(100) tetragonal AlPt<sub>2</sub>Mg surface in I4/mmm, no. 139, 6.1 Å slab | PET-OMat-S (machine-learned potential) | γ<sub>surf</sub>: 1.30 J m-2
tetragonal SnZnCu<sub>2</sub>S<sub>4</sub> in I-42m, no. 121, Rh-on-Sn substitution, substituted fraction x = 1/5 | DFT (PBEsol) | substitution energy: 1.29 eV